tetragonal Ba(OH)Br·2H<sub>2</sub>O (P4/nmm) by r²SCAN+rVV10 -> B<sub>0</sub> 31 GPa
monoclinic BaGa<sub>2</sub>As<sub>2</sub> (P2<sub>1</sub>/c) by r²SCAN+rVV10 -> B<sub>0</sub> 45 GPa
tetragonal KRh<sub>2</sub>Te<sub>2</sub> (I4/mmm), no spin by r²SCAN+rVV10 -> B<sub>0</sub> 49 GPa
ZrSiO (P4/nmm) by r²SCAN -> B<sub>0</sub> 184 GPa
IrAu3Zn4 (Pmm2) by r²SCAN -> B<sub>0</sub> 149 GPa
trigonal Hg<sub>5</sub>W<sub>3</sub>S<sub>6</sub> (P31m) by r²SCAN+rVV10 -> B<sub>0</sub> 42 GPa
cubic Th<sub>3</sub>InN (Pm-3m) by r²SCAN -> B<sub>0</sub> 99 GPa
orthorhombic BaLu<sub>2</sub>NiO<sub>5</sub> (Immm) by r²SCAN -> B<sub>0</sub> 155 GPa
La2In3 (P4/mbm) by r²SCAN -> B<sub>0</sub> 54 GPa
monoclinic K<sub>2</sub>VO<sub>2</sub>(AsO<sub>4</sub>) (C2) by r²SCAN -> B<sub>0</sub> 35 GPa
cuprostibite (dicopper antimonide) by r²SCAN -> B<sub>0</sub> 102 GPa
hexagonal ScCo<sub>3</sub>BeB (P6/mmm), no spin by r²SCAN -> B<sub>0</sub> 188 GPa
hexagonal ScAuSb (P6<sub>3</sub>/mmc) by r²SCAN -> B<sub>0</sub> 87 GPa
orthorhombic VW<sub>2</sub>ReB<sub>4</sub> (Pmm2) by r²SCAN -> B<sub>0</sub> 348 GPa
Gd4N2S3 (C2/m) by r²SCAN -> B<sub>0</sub> 79 GPa
cubic MoSCl (F-43m) by r²SCAN -> B<sub>0</sub> 65 GPa
Sr2Fe2OSe2F2 (I4/mmm) by r²SCAN -> B<sub>0</sub> 74 GPa
HgSc2Se4 (P-3m1, trigonal) by r²SCAN+rVV10 -> B<sub>0</sub> 43 GPa
orthorhombic YReB<sub>4</sub> (Cmmm) by PBE -> B<sub>0</sub> 232 GPa
tetragonal ScPt<sub>2</sub>Si<sub>2</sub> (P4/nmm) by r²SCAN -> B<sub>0</sub> 175 GPa
GdCu5 (P6/mmm) by r²SCAN -> B<sub>0</sub> 121 GPa
hexagonal mercury(I) oxide (P6<sub>1</sub>22) by r²SCAN+rVV10 -> B<sub>0</sub> 46 GPa
Sc3Hf2AuGa3 (P63/mcm) by r²SCAN -> B<sub>0</sub> 96 GPa
rhombohedral Ba<sub>2</sub>Mg(BO<sub>3</sub>)<sub>2</sub> (R-3m) by r²SCAN+rVV10 -> B<sub>0</sub> 105 GPa